Simulation summary

compound  symmetry  theory  remark  onset of direct absorption at 1 per μm [eV]  computed onset above band gap [eV]  onset of direct absorption at 10 per μm [eV]  direct absorption at 589 nm [per μm]  efficiency of an ideal solar cell 0.5 μm thick by direct absorption [%]
ordered CaSe$_{0.5}$S$_{0.5}$  R$\bar{3}$m  r2SCAN shifted to the HSE06 gap  -  3.97  0.89  4.16  0.00  0.0
(NH$_{4}$)$_{2}$Cu$_{2}$P$_{6}$O$_{18}$·8H$_{2}$O  P$\bar{1}$  r2SCAN+rVV10 shifted to the HSE06 gap  -  4.53  0.03  6.67  0.00  0.0
Cs$_{2}$U$_{3}$HfO$_{12}$  R$\bar{3}$m  r2SCAN shifted to the HSE06 gap + spin-orbit coupling  -  3.55  0.28  4.33  0.00  1.1
CaHg(SO$_{4}$)$_{2}$  P$\bar{3}$m1  r2SCAN shifted to the HSE06 gap  -  4.52  0.34  5.30  0.00  0.0
BaHo$_{2}$PdO$_{5}$  P4/mbm  r2SCAN shifted to the HSE06 gap  4f levels left out  4.05  0.20  4.33  0.00  0.0
CsNa$_{2}$Tl$_{3}$Cl$_{6}$  C2/m  r2SCAN+rVV10 shifted to the HSE06 gap  -  4.31  0.16  5.06  0.00  0.0
SrCaCdBr$_{6}$  P$\bar{3}$1c  r2SCAN+rVV10 shifted to the HSE06 gap  -  4.78  0.09  5.16  0.00  0.0
VBO$_{3}$ (vanadium(III) borate)  P2$_{1}$/m  r2SCAN+U shifted to the HSE06 gap  -  3.09  0.08  3.17  0.00  3.6
NaAg$_{2}$InF$_{8}$  I422  r2SCAN shifted to the HSE06 gap  -  3.15  0.00  3.15  0.00  1.8
Na3Ag3W2O6F6  R-3  r2SCAN shifted to the HSE06 gap  -  4.41  0.39  4.63  0.00  0.0
CrO(PO$_{4}$)  P$\bar{1}$  r2SCAN+U shifted to the HSE06 gap  -  3.44  0.03  3.97  0.00  1.4
RbBaTaO$_{4}$  P2$_{1}$/m  r2SCAN+rVV10 shifted to the HSE06 gap  -  5.80  0.62  7.20  0.00  0.0
Fr$_{2}$RbBr$_{3}$  P$\bar{3}$m1  r2SCAN+rVV10 shifted to the HSE06 gap  -  5.18  0.03  6.10  0.00  0.0
ZnFeTi(PO$_{4}$)$_{3}$  R3c  r2SCAN+U shifted to the HSE06 gap  -  4.34  0.19  4.42  0.00  0.0
ordered Hf$_{0.5}$Ti$_{0.5}$O$_{2}$  P$\bar{1}$  r2SCAN shifted to the HSE06 gap  -  5.05  0.13  5.25  0.00  0.0
KDyMo$_{2}$O$_{8}$  Pbcn  r2SCAN shifted to the HSE06 gap  4f levels left out  5.24  0.24  5.47  0.00  0.0
C$_{24}$H$_{23}$NO$_{5}$S  P1  r2SCAN+rVV10 shifted to the HSE06 gap  -  2.99  0.01  3.88  0.00  1.9
TaOBr$_{3}$ (tantalum oxide tribromide)  C2/m  r2SCAN+rVV10 shifted to the HSE06 gap  -  3.46  0.08  3.69  0.00  1.4
C$_{12}$H$_{11}$F$_{3}$N$_{6}$  P$\bar{1}$  r2SCAN+rVV10 shifted to the HSE06 gap  -  4.76  0.01  4.76  0.00  0.0
K$_{2}$BaPuO$_{4}$  P2/m  r2SCAN shifted to the HSE06 gap  -  3.38  0.28  5.00  0.00  1.5
LuZrF$_{7}$  P2$_{1}$  r2SCAN shifted to the HSE06 gap  -  8.51  0.14  8.73  0.00  0.0
K$_{4}$CoMo$_{4}$O$_{15}$  P$\bar{1}$  r2SCAN+U shifted to the HSE06 gap  -  4.24  0.04  5.10  0.00  0.0
NaGaH3BP2O10  C2/c  r2SCAN shifted to the HSE06 gap  -  7.81  0.51  8.74  0.00  0.0
Cs$_{2}$ReO$_{2}$F$_{4}$  C2/m  r2SCAN shifted to the HSE06 gap  -  4.01  0.68  5.78  0.00  0.0